Computed values

Trimethylaluminium adsorbed on bare W(110) (1.13 nm² cell) was studied in r2SCAN+rVV10, where its minimum Al(molecule)–W(surface) distance equals 2.69 angstrom, its minimum C(molecule)–W(surface) distance equals 2.55 angstrom and its total Bader charge of the adsorbed molecule equals 0.02 e.